We ran r²SCAN+rVV10 on a-Ga$_{0.87}$Zn$_{0.13}$O$_{1.435}$ (remark: a learned potential made the glass) and found that its volumetric mass density is 5.166 g/cm3, its Young's modulus (Y) is 109 GPa, its average cation coordination number is 4.50, its avg. bond length is 1.902 Å and its formation energy relative to the pure elements is -1.95 eV/atom.

We ran r2SCAN on amorphous Hf45Ba29Al26 oxide (remark: a learned potential made the glass) and found that its zero-frequency dielectric constant is 13.5.